Calculations on a sheet of SbGaSe2Te (space group R3m) (1 layer) with PBEsol+D3 (remark: doubtful) yield an electron affinity χ of 4.39 eV.